Calculated properties

* TiPtSe2Te2 [Pm, monoclinic], neutral Ti(i), 24-site supercell: rev-vdW-DF2 density of states within about 0.4 eV of the Fermi level 0.380 states/eV per atom
* TaNbCr4 [F-43m, cubic], Zr(Ta), 1 of 4 replaced: vdW-DF-C09 density of states within about 0.4 eV of the Fermi level 1.013 states/eV per atom
* NbC [Immm, orthorhombic]: LAK density of states within about 0.4 eV of the Fermi level 0.348 states/eV per atom
* Si5C [I-4m2], neutral C vacancy, 30-atom cell: GFN1-xTB (tight binding) density of states within about 0.4 eV of the Fermi level 0.179 states/eV per atom
* TiTaCN [R3m, rhombohedral], neutral Vac(Ta), 28-site supercell: DFT (r2SCAN) density of states within about 0.4 eV of the Fermi level 0.264 states/eV per atom
* Nb3WS3Se4Te [Cm]: DFT (LDA) density of states within about 0.4 eV of the Fermi level 0.609 states/eV per atom, energy of mixing from W4S3Se4Te and Nb4S3Se4Te in the Cm structure 0.872 meV/atom
* HfTa2C3 [P-3m1, trigonal], N(C) (next to 3 Hf and 3 Ta), 1 of 12 replaced: DFT-PBE density of states within about 0.4 eV of the Fermi level 0.282 states/eV per atom
* Ti2CN [R-3m]: DFT (r2SCAN) density of states within about 0.4 eV of the Fermi level 0.293 states/eV per atom
* LuNi2B2C [I4/mmm, tetragonal]: DFT-PBE (remark: doubtful: the average over energy may be far from the value at the Fermi level itself, and can even change the other way) density of states within about 0.4 eV of the Fermi level 0.409 states/eV per atom
* Co4HfZrSi4 [P4/mmm, tetragonal], Ge(Si) (site 2 of 2), 12.5% Ge doping: SCAN density of states within about 0.4 eV of the Fermi level 0.476 states/eV per atom
* NbB2 [Cmmm, orthorhombic]: DFT-PBEsol density of states within about 0.4 eV of the Fermi level 0.325 states/eV per atom, Drude plasma energy (mean over directions) 8.478 eV, resistivity times mean free path, ρλ (mean over directions) 6.069 10⁻¹⁶ Ω m²
* LaVGe3 [P6_3/mmc, hexagonal]: LAK density of states within about 0.4 eV of the Fermi level 0.423 states/eV per atom
* Mo3Al3Si2Ge [C2, monoclinic]: DFT-PBE density of states within about 0.4 eV of the Fermi level 0.462 states/eV per atom, energy of mixing from MoAlGe and MoAlSi in the P3212 structure 3.807 meV/atom
* Si6C5Ge [P1, triclinic]: PBE+D3(BJ) density of states within about 0.4 eV of the Fermi level 0.096 states/eV per atom
* Heusler LiAg2Sn, Pt(Ag), 1 of 16 replaced: DFT-PBE density of states within about 0.4 eV of the Fermi level 0.259 states/eV per atom
* Sn2TeSe3 [C2/m]: r²SCAN+D3(BJ) density of states within about 0.4 eV of the Fermi level 0.184 states/eV per atom